DFT results

SrAlF5 [P21/c], interstitial F by r²SCAN with HSE06 band edges → unpaired electrons (charge +1) 0.00, unpaired electrons (charge 0) 1, unpaired electrons (charge -1) 0.00